DFT results

H2HgNCl (Pmma) (under uniaxial strain of +1% in the [010] direction) was studied in evGW@r2SCAN, where its calculated smallest direct gap equals 5.623 eV.
HgZn5S4Te2 (R3) (shear strain of +3% between the [11-20] and [0001] directions) was studied in PET-OMAD-S (machine-learned potential) (remark: without LO-TO splitting), where its highest zone-center phonon equals 316 cm⁻¹.
Al2AsPSe8 (C2) was studied in rVV10, where its mean distance from the Al site to its 6 nearest neighbours equals 2.747 Å.
Within PET-MAD-S 1.6 (machine-learned potential), Hf2NbAu (P4/mmm) is found to have an elastic constant C44 of 73.85 GPa and a Poisson's ratio (Hill average) of 0.362.
Within r2SCAN+rVV10, SrNiSi2 (C2/m) is found to have a density of states within about 0.4 eV of the Fermi level of 0.342 states/eV per atom.
Within r2SCAN+rVV10, Ag2MgSiO4 (I-42m) is found to have a hole mass (harmonic mean over directions) of 2.588 m_e.
L12 TiPd3 (Pm-3m) (+1.5% biaxial strain parallel to (111), zero out-of-plane strain) was studied in DFT-HSE06, where its calculated band gap equals 0.00 eV.
Within vdW-DF-C09, Lu2CuAu (Fm-3m) is found to have a lowest optical phonon at the zone centre (negative if imaginary) of 81.62 cm⁻¹.